DFT results

crystal  symmetry  method  result
FeCrF6  R-3, rhombohedral  r²SCAN+U shifted to the HSE06 gap  n_o(589 nm) 1.64; real part of the refractive index for E ∥ c at 589 nm 1.66
Y2Ru4IrB4  Fmmm, orthorhombic  r2SCAN  mean imaginary part of the interband dielectric function from 800 to 2500 nm 37
V4AuC2S  P-6m2, hexagonal  r2SCAN  G-modulus 93.1 GPa; Young modulus 242 GPa; transverse contraction ratio 0.30; density 8.03 g/cm³; inverse volume compressibility 203 GPa; A^U 0.18
RaPtTeO6  P312, trigonal  r2SCAN  Pt 5d orbital occupancy per atom 7.6; normalized first moment of the occupied Pt 5d projected density of states about the VBM -3.37 eV; Te 5s orbital occupancy per atom 0.8; normalized first moment of the occupied Te 5s projected density of states about the VBM -9.88 eV; Te 5p orbital occupancy per atom 1.3; normalized first moment of the occupied Te 5p projected density of states about the VBM -5.81 eV
FrRu(SO4)2  C2/m, monoclinic  HSE06  maximum absolute local magnetic moment on Ru (atomic-sphere integration) 0.65 μB
Sc4RhPd2  R-3m, rhombohedral  r2SCAN  lightness (L*) 74; color coordinate a* -1; b* 16; colour coordinate C* (CIELAB) 16
CaAuBr4  P21/c, monoclinic  HSE06  calculated bandgap 1.3 eV
FeSb  Pmma, orthorhombic  r²SCAN+rVV10  DOS at E_F 0.47 per eV per atom
SrPtGa  P63/mmc, hexagonal  r2SCAN  ΔE_f -0.9 eV/atom
Cs3PuO4(OH)2·H2O  P21/c, monoclinic  r2SCAN  net magnetic moment μ 0.1 μB per atom
Sr4CrTa3O12  Im-3m, cubic  r²SCAN+U  DOS at E_F 0.18 per eV per atom
Ba2PtInO6  Fm-3m, cubic  r2SCAN  elastic stiffness C11 274 GPa; elastic stiffness C12 94.0 GPa; elastic stiffness C44 74.4 GPa
C14H14Cl2Zr  C2/c  r²SCAN+rVV10  minimum C–H interatomic distance 1.08 Å; shortest C–C bond length 1.33 Å; minimum Zr–Cl interatomic distance 2.46 Å
CoNi2Rh  I4/mmm  r2SCAN  Co local moment 2.14 μB; Ni local moment 0.89 μB; Rh local moment 0.96 μB
VNi9Al2  P4/mmm, tetragonal  r2SCAN  elastic stiffness C11 303 GPa; elastic stiffness C12 171 GPa; elastic stiffness C13 173 GPa; elastic stiffness C33 299 GPa; elastic stiffness C44 153 GPa; elastic stiffness C66 149 GPa
CuMg2(AsO4)2  P-1, triclinic  r2SCAN  electron effective mass along a 6.9 m_e
C26H30O19  C2, monoclinic  r2SCAN  r2SCAN band gap without spin-orbit coupling 2.93 eV
Rb3U3SnSe8  R-3m, rhombohedral  r²SCAN+rVV10  U local moment 2.25 μB
Ta4Nb5Mo  P4/mmm  r2SCAN  interband ε_2 at 3 eV 19; interband ε_2 at 5 eV 23
BaCu2TiS4  I222, orthorhombic  r2SCAN  E_hull 90 meV/atom; atomisation energy per atom 4.57 eV/atom; density 3.96 g/cm³
Sc2Fe2GeSiC  Cm, monoclinic  r2SCAN  largest sphere-integrated spin magnetisation 2.10 μB
MgScON  P4/mmm, tetragonal  r2SCAN  m_n* parallel to the (001) plane 0.20 m_e; electron mass parallel to the c-axis 6.0 m_e
CsKIn2Cl4  P2/m, monoclinic  r²SCAN+rVV10  electron m* at 13° relative to the c axis 0.49 m_e; electron effective mass along [010] 0.51 m_e; effective mass of electrons at an angle of 13° to the normal of the (100) plane 0.66 m_e
MgAg5Zn  P4/mmm  r2SCAN  elastic stiffness C11 101 GPa; elastic stiffness C12 77.2 GPa; elastic stiffness C13 76.8 GPa; elastic stiffness C33 99.1 GPa; elastic stiffness C44 31.5 GPa; elastic stiffness C66 23.6 GPa